DFT results

Mg6P3BrCl2 (R32) / PBE+D3(BJ) / conduction-band effective mass 0.28 m0
SbTaS2Se2 (#187) / LDA / DOS near E_F (about ±0.4 eV) 0.560 states/eV per atom